First-principles data

At the AM05 level, Zr$_2$N$_2$Se (space group P6$_3$/mmc) (+1% (0001) biaxial strain, out-of-plane dimension fixed) shows an energy relative to the unstrained cell of 3.419 meV/atom and a mean in-plane stress, positive in tension of 3.803 GPa.
At the PBEsol level, HP3-SiS$_2$ (biaxial ε$_∥$ = -0.8%, (100) plane) shows an energy relative to the unstrained cell of 0.651 meV/atom and a mean in-plane stress, positive in tension of -0.603 GPa.
According to TM, Cs3PS3 (space group R3m) (+1.5% uniaxial strain along [1-100]) has an energy relative to the unstrained cell of 0.429 meV/atom and a uniaxial stress, positive in tension of 0.302 GPa.
According to WC, AlAs (under +3.6% shear between [001] and [110]) has an energy relative to the unstrained cell of 4.751 meV/atom and a shear stress of 1.845 GPa.
According to GFN1-xTB (tight binding), Pb$_5$Se$_4$Te (space group C2/m) (under uniaxial strain of -0.75% in the [001] direction) has an energy relative to the unstrained cell of 0.238 meV/atom and a uniaxial stress, positive in tension of -0.373 GPa.
According to r2SCAN, LuInSe2 (space group R3m) (+0.5% biaxial strain in the (0001) plane) has an energy relative to the unstrained cell of 0.350 meV/atom and a mean in-plane stress, positive in tension of 0.408 GPa.
At the GFN1-xTB (tight binding) level, wurtzite BP (space group P63mc) (-1.6% uniaxial strain along [0001]) shows an energy relative to the unstrained cell of 4.046 meV/atom and a uniaxial stress, positive in tension of -6.837 GPa.
At the PBEsol level, AlN (under +2.25% shear between [0001] and [1$\bar{1}$00]) shows an energy relative to the unstrained cell of 1.836 meV/atom and a shear stress of 2.492 GPa.